Calculated properties

a-InGaZnO$_4$ (low density, 4.75 g/cc), H atom (neighbours Ga at 1.55 Å (which has 3 O); nearest O at 2.73 and 2.80 Å) at interstitial H (charge -1; as H on metal; nearest metals Ga at 1.6 Å, In at 2.9 Å, Zn at 2.9 Å, In at 3.1 Å and Zn at 3.1 Å); r²SCAN (remark: such values missed their lab check, which had only other elements; a learned potential made the glass; the structure isn't a minimum in HSE06; usually not the lowest form at this charge; includes a lasting rearrangement of the glass); ²H C_Q: 0.079 MHz; asymmetry parameter of the nuclear quadrupole interaction: 0.01